First-principles data

K₂₃Bi₉O₂₄ (space group Cm) by r2SCAN+rVV10 → highest ²⁰⁹Bi NQR frequency 427.4 MHz